At the r2SCAN+rVV10 level, CoRuV$_{2}$ (P4/mmm, no. 123) shows a density of states within about 0.4 eV of the Fermi level of 0.786 states/eV per atom, a spin polarisation near the Fermi level of 55.77 % and a largest spin moment on one atom of 1.539 μB.
According to r2SCAN+SOC, a neutral N vacancy (next to 3 Ta and 3 W) in Ta2WN3 (P-6m2) (24-atom cell) has a density of states within about 0.4 eV of the Fermi level of 0.226 states/eV per atom.
According to LDA, a Pt atom occupying a Zr lattice site (Pt$_{\mathrm{Zr}}$) (3-fold site) in hexagonal zirconium monoxide (P$\bar{6}$2m, no. 189) (dopant: Pt, 11.1%) has a density of states within about 0.4 eV of the Fermi level of 0.270 states/eV per atom.
According to HSE06, a neutral vacancy on the Ti sublattice (V$_{\mathrm{Ti}}$) (site 2 of 5) in Ga$_{3}$Ti$_{12}$Zn (P4/mmm, no. 123) (32-atom supercell) has a density of states within about 0.4 eV of the Fermi level of 0.746 states/eV per atom.
At the r2SCAN+rVV10 level, a Ni atom occupying a Pd lattice site (Ni$_{\mathrm{Pd}}$) (13-fold site) in BiPd$_{2}$ (P$\bar{6}$2m, no. 189) (1-in-18 replacement) shows a density of states within about 0.4 eV of the Fermi level of 0.487 states/eV per atom.
According to r2SCAN+rVV10, a neutral N interstitial (N$_{\mathrm{i}}$) in ordered PdIn$_{0.75}$Al$_{0.25}$ (R3, no. 146) (32-atom supercell) (remark: doubtful) has a density of states within about 0.4 eV of the Fermi level of 0.247 states/eV per atom.
According to HSE06, a neutral vacancy on the Mo sublattice (V$_{\mathrm{Mo}}$) in MoN$_{6}$Nb$_{2}$Zr$_{3}$ (P$\bar{6}$m2, no. 187) (48-atom supercell) has a density of states within about 0.4 eV of the Fermi level of 0.333 states/eV per atom.
According to SCAN+rVV10, a Sn atom occupying a Zn lattice site (Sn$_{\mathrm{Zn}}$) (site 3 of 4) in Mg$_{3}$RhZn$_{8}$ (R3m, no. 160) (dopant: Sn, 12.5%) (remark: doubtful) has a density of states within about 0.4 eV of the Fermi level of 0.285 states/eV per atom.
According to optB88-vdW, a neutral vacancy on the La sublattice (V$_{\mathrm{La}}$) (next to 4 La and 12 Ni) in AuLa$_{3}$Ni$_{8}$ (Cm, no. 8) (36-atom supercell) has a density of states within about 0.4 eV of the Fermi level of 0.903 states/eV per atom.
At the r2SCAN level, Au$_{4}$CuSi$_{3}$Sr$_{2}$ (P$\bar{4}$m2, no. 115) shows a density of states within about 0.4 eV of the Fermi level of 0.329 states/eV per atom.
At the r2SCAN level, a neutral vacancy on the Ba sublattice (V$_{\mathrm{Ba}}$) (6-fold site) in Ag$_{2}$Ba$_{4}$Mg (P6$_{3}$/mmc, no. 194) (42-atom supercell) shows a density of states within about 0.4 eV of the Fermi level of 0.958 states/eV per atom.
According to vdW-DF2, PtSr$_{2}$Zn$_{7}$ (C222, no. 21) (remark: doubtful) has a density of states within about 0.4 eV of the Fermi level of 0.434 states/eV per atom.
According to r2SCAN, Pt$_{3}$RhSi$_{4}$Sr$_{2}$ (P$\bar{4}$m2, no. 115) has a density of states within about 0.4 eV of the Fermi level of 0.460 states/eV per atom.
At the vdW-DF level, AgMo$_{5}$NbPt (Pmm2, no. 25) shows a density of states within about 0.4 eV of the Fermi level of 1.011 states/eV per atom.
According to r2SCAN+SOC, AgBaMg (I4/mmm, no. 139) has a density of states within about 0.4 eV of the Fermi level of 0.718 states/eV per atom.
At the PBEsol level, a neutral vacancy on the O sublattice (V$_{\mathrm{O}}$) in C$_{3}$OTi$_{4}$ (Cmmm, no. 65) (32-atom supercell) shows a density of states within about 0.4 eV of the Fermi level of 0.309 states/eV per atom.